First-principles data

Within HSE06 hybrid DFT, the (010) surface plane of LaAgW2O8 (#12) (terminated by La over 2 O and W, from the bulk band edges) is found to have a conduction band minimum below the vacuum level of 1.3 eV.